Calculated properties

(101)-oriented alpha-cristobalite SiO2 with 4.9 Q3 Si-OH surface sites per nm², band of the Mo-O stretch of OH bonded to Mo (mixed with the torsion of OH bonded to Mo; 2 modes per cell) at the reacting site after the step O-MoOCl3* + H2O → O-MoOCl2(OH)* + HCl (earlier: MoOCl4 binds at O-H and loses Cl as HCl), simulation cell of 1.6 nm²; rev-vdW-DF2 (remark: such values missed their lab check in r2SCAN+rVV10; the product may have lower forms; less sure, as it couples to atoms that were held); harmonic wavenumber (intensity-weighted mean): 748 cm-1